Relaxed structures from a DFT study of N on O's site near the interface of Al2O3 on GaN(0001)

They can include metastable forms and reference structures, such as a clean host or a free molecule. Learned potentials proposed many of the starting structures, and made any amorphous part.

A periodic cell (Al52Ga75H4N76O78, charge +3), relaxed in r2SCAN:
285
Lattice="11.4785 0 0 -0.4415 11.47 0 -0.3313 -0.3754 23.6772" pbc="T T T"
N 5.594 3.238 0.001
N 0.794 10.089 0.045
N 8.736 2.462 0.118
N 2.525 4.003 0.086
N 10.949 4.79 0.122
N 7.861 5.499 0.058
N 6.538 0.173 0.238
N 0.335 1.689 0.193
N 4.751 6.264 0.174
N 6.965 8.553 0.161
N 3.907 9.366 0.193
N 1.685 7.063 0.253
N 10.044 7.835 0.296
N 9.153 10.891 0.29
Ga 5.155 1.483 0.671
Ga 2.157 2.194 0.696
Ga 7.351 3.741 0.672
Ga 4.306 4.472 0.746
Ga 2.542 10.627 0.737
Ga 8.299 0.735 0.845
Ga 10.474 3.014 0.758
Ga 1.22 5.245 0.791
Ga 9.577 6.01 0.798
Ga 6.553 6.753 0.771
Ga 3.481 7.575 0.81
Ga 0.341 8.36 0.826
Ga 5.668 9.829 0.821
Ga 10.965 11.339 0.791
Ga 8.684 9.087 0.881
N 5.186 1.439 2.674
N 2.113 2.199 2.676
N 10.505 2.972 2.721
N 7.398 3.729 2.685
N 4.307 4.489 2.718
N 1.229 5.262 2.742
N 6.531 6.787 2.739
N 2.542 10.619 2.713
N 10.956 11.374 2.743
N 8.289 0.692 2.781
N 9.615 6.016 2.758
N 3.438 7.561 2.756
N 0.356 8.329 2.77
N 8.725 9.091 2.813
N 5.65 9.854 2.767
Ga 3.433 0.93 3.342
Ga 5.644 3.211 3.331
Ga 6.512 0.181 3.367
Ga 0.356 1.695 3.357
Ga 8.734 2.482 3.368
Ga 2.549 3.971 3.358
Ga 10.947 4.745 3.385
Ga 7.847 5.496 3.359
Ga 4.765 6.269 3.356
Ga 1.675 7.04 3.391
Ga 10.064 7.801 3.388
Ga 6.961 8.565 3.404
Ga 3.872 9.353 3.369
Ga 0.798 10.108 3.4
Ga 9.184 10.882 3.395
N 6.519 0.178 5.321
N 3.423 0.933 5.304
N 0.348 1.692 5.319
N 8.743 2.468 5.327
N 5.644 3.222 5.296
N 2.539 3.981 5.32
N 10.944 4.747 5.341
N 7.849 5.515 5.315
N 4.758 6.288 5.313
N 1.663 7.04 5.342
N 10.062 7.807 5.343
N 3.866 9.354 5.325
N 0.784 10.104 5.348
N 9.186 10.88 5.348
N 6.966 8.585 5.351
Ga 5.182 1.446 5.948
Ga 4.311 4.499 5.929
Ga 11.39 -0.081 5.995
Ga 8.287 0.683 5.963
Ga 2.102 2.201 5.979
Ga 10.509 2.964 5.983
Ga 7.407 3.737 5.953
Ga 1.223 5.26 5.992
Ga 9.611 6.024 5.969
Ga 6.526 6.793 5.953
Ga 3.427 7.567 5.954
Ga 0.342 8.322 5.992
Ga 8.743 9.093 5.976
Ga 5.631 9.868 5.962
Ga 2.541 10.629 5.979
N -0.071 -0.097 7.949
N 8.295 0.663 7.914
N 5.177 1.442 7.893
N 2.1 2.196 7.936
N 10.524 2.947 7.942
N 7.421 3.733 7.9
N 4.317 4.506 7.871
N 9.609 6.016 7.916
N 6.542 6.807 7.898
N 3.426 7.569 7.9
N 0.347 8.309 7.942
N 8.764 9.087 7.926
N 5.632 9.874 7.911
N 2.535 10.624 7.926
N 1.22 5.255 7.96
Ga 8.746 2.444 8.547
Ga 5.644 3.223 8.503
Ga 4.768 6.294 8.493
Ga 6.981 8.606 8.524
Ga 6.517 0.194 8.559
Ga 3.426 0.925 8.594
Ga 0.356 1.665 8.644
Ga 2.576 3.971 8.552
Ga 10.91 4.743 8.587
Ga 7.849 5.519 8.566
Ga 1.678 7.05 8.582
Ga 10.068 7.78 8.594
Ga 3.863 9.354 8.55
Ga 0.792 10.079 8.621
Ga 9.2 10.874 8.582
N 5.643 3.242 10.418
N 4.782 6.321 10.416
N 6.492 0.242 10.501
N 3.401 0.925 10.541
N 8.749 2.441 10.48
N 2.608 3.976 10.508
N 7.817 5.528 10.521
N 10.065 7.75 10.537
N 6.988 8.663 10.453
N 3.85 9.368 10.485
N 9.224 10.884 10.523
N 0.354 1.639 10.63
N 10.874 4.743 10.553
N 1.694 7.03 10.558
N 0.801 10.022 10.576
Ga 1.227 5.216 11.01
Ga 7.398 3.714 11.056
Ga 4.39 4.545 11.066
Ga 6.512 6.861 11.084
Ga 3.477 7.584 11.102
Ga 8.773 9.112 11.106
Ga 5.627 9.92 11.08
Ga 8.281 0.667 11.177
Ga 5.148 1.517 11.177
Ga 2.129 2.217 11.227
Ga 10.48 2.93 11.162
Ga 2.534 10.614 11.221
Ga 9.535 6.023 11.296
Ga 0.33 8.248 11.256
Ga -0.509 11.282 11.313
H 8.321 0.559 12.714
O 1.043 5.043 12.828
O 6.587 7.405 12.834
O 4.802 1.93 12.942
O 7.34 3.339 12.864
O 4.867 4.763 12.877
O 3.898 7.473 12.898
O 9.069 8.976 12.923
O 5.32 10 12.882
O 1.845 2.486 13.054
O 10.399 3.007 13.083
O 9.036 6.138 13.137
O 0.2 7.892 13.14
O -0.251 10.739 13.095
O 2.552 10.835 13.088
Al 5.638 3.291 13.739
Al 8.152 7.684 13.689
Al 0.501 3.609 13.813
Al 5.304 8.4 13.834
Al 8.739 2.905 13.898
Al 4.102 5.993 13.917
Al 0.803 6.419 13.919
Al 4.153 10.907 13.955
Al 10.568 9.227 14.081
Al 1.137 11.162 14.311
Al 2.849 2.425 14.541
O 8.661 1.321 14.729
O -0.287 5.249 14.845
N 2.46 6.221 14.752
Al 9.341 5.743 14.93
O 6.974 8.642 14.86
O 5.548 0.469 15.013
O 4.129 3.651 14.971
O 5.144 6.862 15.029
O 4.241 9.418 14.98
O 9.649 7.634 15.102
O 0.425 0.813 15.177
O 3.062 0.752 15.195
O 6.666 2.975 15.223
O 8.983 4.021 15.19
O 0.707 9.651 15.231
O 9.448 10.256 15.217
Al 10.15 0.511 15.375
O 1.366 3.166 15.373
Al 7.036 1.17 15.599
O 7.53 5.951 15.638
Al 7.97 9.657 15.956
Al 6.53 7.339 16.151
Al 7.464 4.227 16.294
Al 4.515 0.846 16.501
Al 2.385 6.488 16.583
O 7.271 11.114 16.573
Al 0.618 1.987 16.654
Al 4.339 3.989 16.721
Al -0.176 5.063 16.654
Al 4.054 9.162 16.674
O 10.319 1.444 16.851
O 2.558 8.229 16.855
Al 0.968 9.147 16.899
O 9.708 5.828 16.958
O 0.719 6.473 17.014
Al 9.627 7.615 17.04
O 7.97 8.278 17.089
O 6.148 1.451 17.209
O 3.808 2.383 17.243
O 5.31 8.042 17.345
O 5.92 4.545 17.352
O 10.761 8.924 17.436
O -0.021 3.551 17.524
O 3.229 5.211 17.461
O 3.971 10.762 17.461
O 8.496 3.823 17.78
Al 9.555 2.464 18.042
Al 7.144 0.385 18.093
O 1.529 1.407 18.124
O 1.557 9.874 18.486
Al 9.052 5.365 18.704
O 8.486 1.202 18.784
Al 3.26 2.315 18.924
O 9.698 7.225 19.001
Al 5.068 7.68 19.07
Al 10.27 9.32 19.121
Al 1.529 -0.01 19.223
Al 5.884 4.643 19.176
O 5.901 10.804 19.256
O -0.631 11.035 19.315
Al 0.3 3.473 19.404
O 2.124 3.672 19.379
Al 2.929 5.316 19.399
O 3.746 8.82 19.433
O 8.681 10.132 19.379
Al 4.088 10.664 19.362
O 10.562 2.198 19.517
O 10.69 4.958 19.476
O 4.652 6.015 19.452
O 1.686 6.647 19.493
O 3.393 0.618 19.612
Al 9.858 0.508 19.693
O 4.795 3.278 19.652
O 7.52 5.211 19.707
Al 1.942 8.452 19.659
Al -0.189 6.671 19.81
O 6.497 8.101 19.941
Al 7.105 9.698 19.874
O 0.111 8.513 20.081
O 1.577 -0.268 21.151
O 0.527 3.617 21.331
O 3.043 5.132 21.322
O 3.981 10.63 21.335
O 9.319 0.636 21.429
O 6.711 2.073 21.368
Al 5.22 2.943 21.511
O 2.035 8.66 21.483
O 3.418 2.29 21.582
O 8.947 3.859 21.59
O 5.802 4.758 21.556
Al 7.593 5.131 21.629
O 10.787 6.328 21.564
O 7.232 9.761 21.649
Al 3.17 0.464 21.667
O 8.015 6.916 21.739
O 4.831 7.645 21.76
O 10.026 9.266 21.756
Al 0.471 9.597 21.758
Al 8.339 2.134 21.892
Al 2.23 3.637 21.858
Al 10.598 4.528 21.898
Al 6.629 8.07 21.88
Al 4.48 5.897 21.973
Al 3.664 9.009 22.003
Al 9.627 7.529 22.136
Al 8.759 10.479 22.138
H -0.016 1.293 22.848
H 6.238 -0.229 22.892
H 1.349 6.715 22.909
N 3.093 0.51 23.662

A periodic cell (Al52Ga75H4N76O78, charge +2, net moment 1 μB), relaxed in r2SCAN:
285
Lattice="11.4785 0 0 -0.4415 11.47 0 -0.3313 -0.3754 23.6772" pbc="T T T"
N 7.86 5.51 0.032
N 0.796 10.104 0.035
N 8.741 2.469 0.112
N 2.529 4.032 0.084
N 10.958 4.801 0.088
N 4.749 6.281 0.149
N 6.959 8.569 0.148
N 6.536 0.186 0.234
N 0.339 1.702 0.189
N 3.898 9.379 0.179
N 1.682 7.08 0.253
N 10.042 7.849 0.307
N 9.152 10.905 0.294
Ga 5.158 1.501 0.668
Ga 2.158 2.218 0.696
Ga 7.356 3.752 0.667
Ga 4.315 4.489 0.747
Ga 2.542 10.645 0.739
Ga 10.479 3.03 0.75
Ga 1.215 5.261 0.793
Ga 9.58 6.011 0.787
Ga 6.554 6.762 0.76
Ga 3.48 7.585 0.81
Ga 0.342 8.374 0.833
Ga 5.662 9.84 0.819
Ga 10.967 11.351 0.795
Ga 8.296 0.747 0.852
Ga 8.678 9.098 0.888
N 5.185 1.445 2.666
N 2.116 2.207 2.673
N 10.506 2.978 2.712
N 7.396 3.732 2.675
N 4.31 4.496 2.714
N 1.228 5.268 2.742
N 9.615 6.015 2.747
N 6.529 6.789 2.728
N 2.542 10.624 2.709
N 10.958 11.376 2.742
N 8.287 0.693 2.782
N 3.438 7.564 2.754
N 0.357 8.334 2.773
N 8.72 9.092 2.814
N 5.646 9.854 2.761
Ga 3.433 0.935 3.343
Ga 5.642 3.216 3.333
Ga 6.507 0.181 3.367
Ga 0.357 1.7 3.354
Ga 8.733 2.486 3.363
Ga 2.551 3.979 3.359
Ga 10.945 4.75 3.384
Ga 7.844 5.501 3.355
Ga 4.765 6.275 3.361
Ga 1.676 7.044 3.397
Ga 10.061 7.801 3.387
Ga 6.955 8.566 3.408
Ga 3.869 9.355 3.376
Ga 0.8 10.113 3.406
Ga 9.184 10.883 3.396
N 6.515 0.161 5.319
N 3.423 0.92 5.306
N 0.352 1.683 5.315
N 8.745 2.458 5.322
N 5.641 3.213 5.299
N 2.542 3.976 5.323
N 10.945 4.741 5.34
N 7.848 5.511 5.312
N 4.756 6.281 5.319
N 10.064 7.797 5.342
N 3.864 9.341 5.332
N 9.19 10.866 5.346
N 1.665 7.033 5.351
N 6.963 8.573 5.355
N 0.789 10.094 5.354
Ga 8.287 0.665 5.95
Ga 5.184 1.431 5.948
Ga 7.409 3.729 5.942
Ga 4.313 4.494 5.938
Ga 11.393 -0.093 5.994
Ga 2.106 2.192 5.974
Ga 10.514 2.954 5.975
Ga 1.224 5.251 5.997
Ga 9.61 6.015 5.968
Ga 6.524 6.783 5.963
Ga 3.429 7.556 5.97
Ga 0.342 8.312 5.998
Ga 8.742 9.079 5.978
Ga 5.627 9.851 5.975
Ga 2.546 10.615 5.992
N -0.067 -0.117 7.95
N 8.292 0.632 7.897
N 5.178 1.413 7.896
N 2.108 2.18 7.935
N 10.533 2.931 7.934
N 7.425 3.716 7.889
N 4.318 4.496 7.89
N 9.608 6 7.919
N 6.529 6.785 7.913
N 3.421 7.548 7.927
N 8.758 9.063 7.93
N 5.622 9.838 7.928
N 2.539 10.597 7.948
N 1.22 5.239 7.972
N 0.344 8.293 7.954
Ga 8.75 2.412 8.504
Ga 5.647 3.199 8.478
Ga 4.762 6.283 8.528
Ga 6.979 8.58 8.539
Ga 6.519 0.157 8.552
Ga 3.423 0.905 8.593
Ga 0.365 1.646 8.626
Ga 2.573 3.954 8.556
Ga 10.907 4.728 8.588
Ga 7.846 5.504 8.556
Ga 1.669 7.034 8.594
Ga 10.063 7.764 8.598
Ga 3.857 9.325 8.587
Ga 0.791 10.06 8.634
Ga 9.2 10.852 8.572
N 8.758 2.39 10.429
N 5.661 3.198 10.399
N 6.499 0.171 10.499
N 2.613 3.951 10.525
N 7.81 5.5 10.518
N 4.759 6.302 10.485
N 6.989 8.607 10.476
N 9.226 10.853 10.512
N 3.398 0.896 10.553
N 0.371 1.614 10.62
N 10.875 4.719 10.565
N 1.672 7.01 10.584
N 10.059 7.726 10.551
N 3.836 9.309 10.559
N 0.802 10 10.601
Ga 7.433 3.67 10.978
Ga 4.408 4.493 11.037
Ga 1.226 5.195 11.04
Ga 5.17 1.454 11.119
Ga 10.478 2.888 11.094
Ga 6.515 6.822 11.118
Ga 8.772 9.088 11.099
Ga 5.638 9.856 11.094
Ga 8.289 0.626 11.168
Ga 2.132 2.196 11.24
Ga 3.43 7.522 11.151
Ga 9.526 5.997 11.296
Ga 0.313 8.225 11.282
Ga 2.529 10.595 11.25
Ga -0.515 11.265 11.295
H 8.334 0.552 12.701
O 7.462 3.245 12.794
O 5.042 4.634 12.84
O 4.935 1.813 12.909
O 1.127 5.068 12.857
O 6.507 7.326 12.902
O 9.021 8.99 12.936
O 5.314 9.86 12.911
O 10.409 2.909 13.022
O 1.839 2.507 13.088
O 8.945 6.125 13.125
O 3.755 7.322 13.149
O -0.267 10.771 13.103
O 2.576 10.864 13.147
O 0.164 7.904 13.174
Al 5.839 3.155 13.552
Al 0.428 3.656 13.719
Al 8.126 7.669 13.684
Al 8.816 2.841 13.856
Al 5.302 8.295 13.945
Al 4.206 10.826 13.938
Al 0.864 6.456 14.008
Al 4.274 5.598 14.086
Al 10.556 9.237 14.053
N 2.76 6.696 14.191
Al 1.563 -0.219 14.299
Al 2.736 2.594 14.63
O 11.028 5.101 14.603
O 8.621 1.314 14.764
Al 9.333 5.693 14.908
O 6.949 8.581 14.912
O 5.497 0.424 15.04
O 3.913 3.979 14.99
O 4.26 9.368 15.033
O 8.871 3.975 15.148
O 9.619 7.623 15.075
O 0.395 0.884 15.17
O 6.504 2.985 15.202
O 5.127 6.704 15.212
O 0.74 9.753 15.233
O 2.995 0.954 15.274
O 9.451 10.258 15.25
Al 10.135 0.522 15.388
O 1.22 3.326 15.386
Al 6.991 1.155 15.593
O 7.618 5.95 15.789
O 1.088 6.344 15.912
Al 7.965 9.641 15.969
Al 2.784 6.725 16.14
Al 6.565 7.309 16.246
Al 7.425 4.202 16.289
Al 0.079 4.935 16.342
Al 4.471 0.931 16.491
O 7.228 11.089 16.574
Al 0.589 2.013 16.672
Al 4.334 4.12 16.744
Al 4.097 9.257 16.751
O 10.303 1.483 16.852
O 10.04 5.819 16.905
O 2.588 8.309 16.876
Al 1.03 9.251 16.87
Al 9.668 7.569 16.972
O 8.025 8.28 17.113
O 6.149 1.481 17.199
O 3.821 2.505 17.232
O 3.243 5.427 17.314
O 5.93 4.566 17.388
O 5.344 8.109 17.381
O 10.87 8.815 17.41
O 0.03 3.612 17.525
O 3.958 10.857 17.481
O 8.531 3.875 17.74
Al 9.54 2.493 18.047
Al 7.131 0.399 18.089
O 1.529 1.451 18.113
O 1.56 9.942 18.477
Al 9.12 5.369 18.666
O 8.479 1.222 18.77
Al 3.32 2.395 18.947
O 9.692 7.193 18.952
Al 10.285 9.348 19.049
Al 5.06 7.717 19.098
Al 1.529 0.049 19.22
Al 5.903 4.67 19.23
O -0.634 11.066 19.235
O 2.161 3.768 19.272
Al 2.886 5.428 19.287
O 1.585 6.704 19.316
O 8.69 10.137 19.33
O 5.901 10.819 19.26
Al 0.33 3.505 19.374
O 4.63 6.043 19.411
O 3.73 8.863 19.399
Al 4.082 10.717 19.391
O 10.573 2.224 19.492
O 10.691 4.957 19.546
O 3.392 0.679 19.609
Al 1.91 8.501 19.61
Al 9.862 0.53 19.674
O 4.834 3.278 19.661
O 7.563 5.223 19.693
Al -0.234 6.703 19.831
O 6.506 8.118 19.941
Al 7.122 9.712 19.863
O 0.079 8.553 20.063
O 1.559 -0.239 21.131
O 0.567 3.629 21.293
O 3.001 5.216 21.271
O 3.95 10.657 21.323
O 9.331 0.648 21.409
O 6.728 2.091 21.352
O 2.021 8.669 21.436
Al 5.241 2.956 21.542
O 5.8 4.8 21.499
O 3.404 2.34 21.559
O 8.958 3.866 21.581
Al 7.612 5.152 21.626
O 10.797 6.371 21.575
O 7.245 9.784 21.634
Al 3.147 0.508 21.676
O 8.024 6.943 21.729
O 4.819 7.676 21.721
Al 10.615 4.541 21.849
O 10.024 9.291 21.765
Al 0.459 9.617 21.756
Al 8.347 2.149 21.897
Al 2.245 3.701 21.871
Al 6.632 8.093 21.883
Al 4.461 5.926 21.953
Al 3.643 9.028 21.998
Al 9.625 7.557 22.16
Al 8.764 10.502 22.151
H -0.008 1.303 22.844
H 6.244 -0.215 22.889
H 1.342 6.729 22.91
N 3.089 0.534 23.65
N 5.263 2.883 23.65

A periodic cell (Al52Ga75H4N76O78, net moment 1 μB), relaxed in r2SCAN:
285
Lattice="11.4785 0 0 -0.4415 11.47 0 -0.3313 -0.3754 23.6772" pbc="T T T"
N 7.867 5.5 0.046
N 0.799 10.093 0.038
N 8.742 2.457 0.109
N 2.529 4 0.1
N 10.956 4.793 0.121
N 6.544 0.173 0.237
N 0.341 1.691 0.195
N 4.758 6.266 0.174
N 6.971 8.554 0.155
N 3.912 9.366 0.199
N 1.691 7.063 0.251
N 10.055 7.835 0.274
N 9.163 10.887 0.285
Ga 5.166 1.486 0.684
Ga 2.163 2.19 0.714
Ga 7.36 3.74 0.679
Ga 10.476 3.015 0.764
Ga 4.319 4.469 0.756
Ga 1.226 5.244 0.802
Ga 9.581 6.01 0.8
Ga 6.562 6.752 0.779
Ga 3.488 7.572 0.819
Ga 0.347 8.359 0.828
Ga 5.678 9.829 0.832
Ga 2.55 10.627 0.751
Ga 10.971 11.341 0.8
Ga 8.306 0.733 0.85
Ga 8.694 9.08 0.881
N 5.186 1.445 2.675
N 2.112 2.203 2.682
N 10.5 2.976 2.719
N 7.397 3.732 2.682
N 4.309 4.493 2.721
N 1.226 5.266 2.746
N 6.531 6.791 2.739
N 2.541 10.625 2.715
N 10.953 11.38 2.743
N 8.287 0.695 2.779
N 9.611 6.021 2.752
N 3.437 7.566 2.758
N 0.353 8.335 2.766
N 8.723 9.094 2.806
N 5.65 9.859 2.768
Ga 5.641 3.219 3.341
Ga 6.508 0.189 3.374
Ga 3.433 0.939 3.35
Ga 0.351 1.704 3.361
Ga 8.726 2.487 3.374
Ga 2.549 3.979 3.361
Ga 10.938 4.753 3.383
Ga 7.84 5.502 3.364
Ga 4.762 6.276 3.362
Ga 1.671 7.048 3.391
Ga 10.057 7.807 3.388
Ga 6.956 8.572 3.409
Ga 3.869 9.36 3.374
Ga 0.795 10.118 3.402
Ga 9.177 10.888 3.398
N 6.511 0.183 5.326
N 3.42 0.94 5.311
N 0.342 1.7 5.319
N 8.733 2.471 5.333
N 5.639 3.226 5.305
N 2.538 3.985 5.321
N 10.933 4.75 5.337
N 7.841 5.518 5.318
N 4.754 6.292 5.317
N 1.656 7.046 5.34
N 10.05 7.811 5.338
N 3.861 9.36 5.327
N 0.778 10.115 5.346
N 9.175 10.886 5.347
N 6.956 8.591 5.354
Ga 4.311 4.502 5.933
Ga 3.426 7.57 5.948
Ga 11.38 -0.075 5.988
Ga 8.278 0.684 5.972
Ga 5.181 1.45 5.959
Ga 2.098 2.205 5.978
Ga 10.501 2.966 5.982
Ga 7.402 3.739 5.962
Ga 1.216 5.258 5.976
Ga 9.603 6.025 5.965
Ga 6.524 6.798 5.956
Ga 0.332 8.328 5.974
Ga 8.735 9.097 5.973
Ga 5.625 9.873 5.97
Ga 2.541 10.634 5.978
N -0.094 -0.079 7.942
N 8.272 0.672 7.929
N 5.164 1.452 7.909
N 2.088 2.207 7.942
N 10.507 2.956 7.944
N 7.407 3.741 7.915
N 4.309 4.516 7.881
N 1.202 5.254 7.942
N 9.594 6.021 7.916
N 6.53 6.818 7.904
N 3.411 7.575 7.898
N 0.322 8.328 7.923
N 8.744 9.099 7.922
N 5.612 9.885 7.923
N 2.527 10.637 7.93
Ga 5.628 3.233 8.514
Ga 2.562 3.989 8.545
Ga 4.756 6.308 8.493
Ga 1.645 7.056 8.532
Ga 6.962 8.623 8.524
Ga 3.844 9.359 8.55
Ga 6.493 0.204 8.58
Ga 3.411 0.943 8.598
Ga 0.34 1.68 8.635
Ga 8.732 2.452 8.554
Ga 10.894 4.75 8.58
Ga 7.831 5.531 8.566
Ga 10.042 7.794 8.569
Ga 0.772 10.102 8.586
Ga 9.179 10.885 8.58
N 5.627 3.25 10.443
N 4.764 6.339 10.426
N 6.455 0.245 10.541
N 8.742 2.449 10.493
N 2.596 4.001 10.507
N 7.799 5.539 10.533
N 1.63 7.037 10.488
N 10.033 7.763 10.519
N 6.967 8.674 10.459
N 3.819 9.35 10.506
N 0.777 10.061 10.54
N 9.198 10.89 10.526
N 3.381 0.943 10.561
N 0.342 1.652 10.632
N 10.864 4.747 10.557
Ga 1.202 5.225 11.006
Ga 3.413 7.547 11.048
Ga 7.394 3.717 11.053
Ga 4.38 4.566 11.072
Ga 6.498 6.878 11.082
Ga 8.751 9.116 11.099
Ga 5.599 9.909 11.085
Ga 8.264 0.668 11.19
Ga 5.119 1.534 11.203
Ga 2.106 2.248 11.229
Ga 10.48 2.939 11.17
Ga 0.3 8.288 11.16
Ga 2.51 10.62 11.194
Ga -0.09 -0.174 11.289
Ga 9.534 6.027 11.277
H 8.307 0.578 12.723
O 6.529 7.431 12.847
O 7.356 3.31 12.871
O 4.93 4.796 12.871
O 1.145 5.215 12.86
O 3.292 7.158 12.887
O 9.065 8.932 12.924
O 5.229 9.94 12.9
O 4.742 1.996 12.993
O 1.853 2.609 13.049
O 10.444 3.069 13.088
O 9.022 6.121 13.123
O 0.338 8.027 13.064
O -0.289 10.758 13.089
O 2.515 10.832 13.075
Al 1.562 6.825 13.51
Al 5.684 3.327 13.72
Al 8.137 7.638 13.687
Al 8.797 2.9 13.863
Al 0.531 3.808 13.892
Al 5.378 8.442 13.932
Al 10.579 9.197 14.042
Al 4.088 10.908 13.988
Al 4.063 5.827 14.057
Al 1.109 11.163 14.271
Al 2.9 2.463 14.49
O 8.684 1.344 14.749
O -0.314 5.072 14.936
Al 9.428 5.708 14.884
O 6.979 8.654 14.883
O 5.595 0.414 15.002
O 4.109 3.836 14.964
N 2.441 6.168 14.989
O 5.096 6.917 14.98
O 4.175 9.394 14.999
O 3.135 0.764 15.146
O 9.672 7.613 15.094
O 0.449 0.807 15.169
O 8.899 4.021 15.158
O 0.743 9.665 15.231
O 9.47 10.242 15.205
O 6.587 2.97 15.256
Al 10.174 0.5 15.362
O 1.449 3.148 15.406
Al 7.053 1.175 15.591
O 7.497 5.96 15.611
Al 8.006 9.648 15.97
Al 6.514 7.321 16.153
Al 7.457 4.238 16.278
Al 4.545 0.832 16.486
Al 0.654 1.978 16.628
O 7.307 11.107 16.571
Al 4.341 4.017 16.744
Al -0.224 5.011 16.685
Al 4.005 9.117 16.701
Al 2.267 6.442 16.775
O 10.356 1.387 16.861
O 2.493 8.198 16.925
Al 0.96 9.21 16.913
O 9.658 5.805 16.962
Al 9.637 7.589 17.029
O 7.978 8.263 17.088
O 6.161 1.419 17.21
O 3.841 2.386 17.215
O 0.632 6.364 17.29
O 5.292 8.013 17.348
O 5.925 4.571 17.374
O 10.763 8.922 17.425
O 3.97 10.745 17.449
O -0.06 3.49 17.542
O 3.236 5.191 17.558
O 8.498 3.789 17.771
Al 9.607 2.455 18.025
Al 7.178 0.372 18.088
O 1.561 1.39 18.104
O 1.572 9.901 18.496
Al 9.046 5.343 18.7
O 8.512 1.199 18.774
Al 3.269 2.309 18.901
O 9.708 7.226 18.992
Al 5.076 7.673 19.086
Al 10.271 9.288 19.126
Al 1.535 0 19.236
Al 5.896 4.64 19.208
O 5.914 10.798 19.247
O -0.621 11.011 19.326
Al 0.303 3.458 19.425
O 2.119 3.643 19.389
O 3.76 8.828 19.415
O 8.684 10.121 19.351
Al 4.098 10.669 19.359
O 10.585 2.169 19.533
O 10.685 4.933 19.468
Al 2.97 5.273 19.457
O 4.679 6.017 19.496
O 3.415 0.624 19.604
O 1.765 6.637 19.557
Al 9.868 0.493 19.689
O 4.777 3.29 19.652
O 7.537 5.202 19.714
Al -0.148 6.644 19.739
Al 1.963 8.451 19.66
O 6.51 8.099 19.937
Al 7.117 9.694 19.873
O 0.14 8.486 20.045
O 1.589 -0.254 21.152
O 6.725 2.081 21.338
O 0.537 3.618 21.34
O 3.072 5.095 21.347
O 3.992 10.63 21.33
O 9.319 0.623 21.42
O 5.819 4.756 21.547
O 10.809 6.322 21.527
O 2.049 8.687 21.478
O 3.426 2.28 21.592
Al 5.233 2.937 21.557
O 8.963 3.854 21.588
O 7.251 9.757 21.641
Al 3.183 0.465 21.691
Al 7.61 5.127 21.658
O 8.033 6.919 21.726
O 10.045 9.265 21.719
O 4.838 7.651 21.752
Al 0.486 9.608 21.767
Al 8.343 2.13 21.895
Al 2.237 3.617 21.892
Al 10.609 4.533 21.909
Al 6.644 8.068 21.894
Al 4.499 5.895 21.986
Al 3.676 9.015 22.024
Al 9.654 7.518 22.117
Al 8.775 10.473 22.145
H 6.245 -0.229 22.893
H -0.007 1.296 22.851
H 1.352 6.71 22.908
N 3.099 0.508 23.666
N 5.268 2.865 23.663
